Simulation summary

## CaNi2O3(O2) (Pmmn)
r2SCAN+U results
E$_f$: -1.35 eV/atom

## Al$_6$(BO$_3$)$_5$F$_3$ (P6$_3$/m, hexagonal)
r2SCAN results
E$_f$: -3.12 eV/atom

## Zn2Si2As3P (C2)
r2SCAN results
E$_f$: -0.31 eV/atom

## Sr$_3$ZrF$_{10}$ (Cmcm, orthorhombic)
r2SCAN results
E$_f$: -4.20 eV/atom